{"compound": "a-InGaZnO4 (low density, 4.75 g/cc)", "system": "Ga atom (bonded to 5 O; to 4 O without the defect; 2.81 Å from the defect) at an O vacancy holding two H (charge +2; as one H on metal and a hydroxyl; the missing O was bonded to 1 Ga and 2 Zn; nearest metals Ga at 1.8 Å, Zn at 2.5 Å, Zn at 2.8 Å, In at 3.1 Å and Ga at 3.7 Å)", "method": "LAK on r2SCAN geometries", "remark": "such values missed their lab check; a learned potential made the glass; the sign means little, as η is near 1", "quadrupole coupling C_Q of ⁷¹Ga [MHz]": -23.2}
{"compound": "SiO2(101) surface (α-cristobalite) bearing 4.9 OH/nm² as single silanols", "system": "reaction O-Mo(NtBu)2(NMe2)* + H2O → O-Mo(NtBu)(NHtBu)(NMe2)(OH)* (addition across a double bond; following O-H* + Mo(NtBu)2(NMe2)2 → O-Mo(NtBu)2(NMe2)* + HNMe2; the grafted Mo is bonded to one O of the surface), 1.63 nm² surface cell", "method": "r2SCAN+rVV10", "Bader charge of the reacting Mo atom at the transition state [e]": 2.40, "Bader charge of the reacting N atom at the transition state [e]": -1.25, "Bader charge of the reacting O atom at the transition state [e]": -1.18, "Bader charge of the reacting H atom at the transition state [e]": 0.55}